DFT results

crystal; case; method; remark; transition level above valence band of Si0.75Ge0.25 (+1/0) [eV]
SiO₂ on pseudomorphic Si₀.₇₅Ge₀.₂₅(110) with the in-plane lattice constant of Si; Si dangling bond (backed by three Si, a centre of the Pb family) near the interface, at a depth of 1.0 Å in the Si₀.₇₅Ge₀.₂₅ from interface 1; TASK; "one site in one model; one charge is only metastable; the same calculation in HSE06 failed its lab check on Si and SiC"; -0.45